Calculated properties

r²SCAN gives Sn₂InS₄ [Cmmm] an elastic constant (C44) of 25.0 GPa, an elastic constant (C55) of 36.9 GPa and an elastic constant (C66) of 16.3 GPa.

r²SCAN predicts that SnPd₂SrSi [P4/nmm] has an elastic constant (C11) of 143 GPa, an elastic constant (C12) of 46.2 GPa, an elastic constant (C13) of 84.3 GPa, an elastic constant (C33) of 128 GPa, an elastic constant (C44) of 40.7 GPa and an elastic constant (C66) of 32.8 GPa.

r2SCAN+rVV10 gives ordered AuSe₀.₅S₀.₅ [Cm] an elastic constant (C11) of 36.3 GPa, an elastic constant (C12) of 17.5 GPa, an elastic constant (C13) of 27.9 GPa, an elastic constant (C22) of 116 GPa, an elastic constant (C23) of 29.9 GPa and an elastic constant (C33) of 49.1 GPa.

r²SCAN predicts that CsZn2HP2O8 [Cmce] has an elastic constant (C11) of 63.2 GPa, an elastic constant (C12) of 33.0 GPa, an elastic constant (C13) of 23.5 GPa, an elastic constant (C22) of 90.3 GPa, an elastic constant (C23) of 30.8 GPa and an elastic constant (C33) of 65.9 GPa.